Calculated properties

[r2SCAN] tetragonal Hf₂TaSn (P4/mmm, No. 123): absorption cross section per particle volume (C_abs/V) for a small sphere immersed in water, 400 to 700 nm = 12 μm²/μm³, absorption cross section per particle volume (C_abs/V) for a small sphere immersed in water, 700 to 1350 nm = 4.9 μm²/μm³
[r2SCAN] tetragonal La₅Ge₃F (I4/mcm, No. 140): net magnetization = 0.088 T, spin polarisation P(EF) = 62 %
[r2SCAN] ZnHf4N3 (P63/mmc): zinc electric field gradient (Vzz) = -10.3 ×10²¹ V/m², Zn-site field-gradient asymmetry parameter = 0.00, magnitude of the Zn quadrupole coupling constant = 30.3 MHz, Zn NQR frequency ν_NQR (highest line) = 9.10 MHz
[r2SCAN] monoclinic LaIrIn (C2/m, No. 12): color coordinate L* = 76, CIELAB a* (+ red, − green) = 0.00, CIELAB b* = 2, metric chroma C*ab = 2
[r2SCAN+rVV10] monoclinic C₁₃H₈N₄S₄ (C2/c, No. 15): effective mass of electrons = 2.40 m0
[r2SCAN] tetragonal In₉Ga₂Sn (P4/mmm, No. 123): interband imaginary permittivity ε″ at 0.5 eV = 171, interband imaginary permittivity ε″ at 0.75 eV = 69, interband imaginary permittivity ε″ at 1 eV = 38, interband imaginary permittivity ε″ at 1.25 eV = 35, interband imaginary permittivity ε″ at 1.5 eV = 37, interband imaginary permittivity ε″ at 2 eV = 17
[r2SCAN+rVV10] rhombohedral LiCa₂InCl₆ (R3, No. 146): formation enthalpy = -2.26 eV per atom
[r2SCAN] Zr3CoNiIrAl3 (P-6): magnetic moment = 0.07 Bohr magnetons per atom
[r2SCAN+rVV10] rhombohedral LiBa₃US₆ (R-3c, No. 167): effective mass of electrons = 4.00 m0
[r2SCAN shifted to the HSE06 gap] Na3WN3 (Cc): refractive index extrapolated to infinite wavelength = 2.14, electronic part of the relative permittivity (εel) = 4.57, index of refraction n for 589 nm light = 2.25, zero-frequency electronic birefringence Δn(0) = 0.030, birefringence at a wavelength of 589 nm = 0.033, Abbe number Vd = 12
[r2SCAN+rVV10] Ba2GdAg5Se6 (C2/m): maximum spin moment within an atomic sphere = 6.98 Bohr magnetons
[r2SCAN+U shifted to the HSE06 gap] monoclinic Li₃BiMnO₆ (C2, No. 5): RI (λ = 589 nm, ⊥ ab plane) = 2.06, refractive index along the a axis at 589 nm = 2.30, RI at 589 nm (along b) = 2.34